We ran LDA on ScCu2Ga3 in P6/mmm (remark: doubtful: it includes the strain energy of another functional's geometry) and found that its E_form is -0.30 eV/atom. We ran WC on Na2Mg2PSb in P4mm and found that its electron effective mass m* is 0.21 m_0.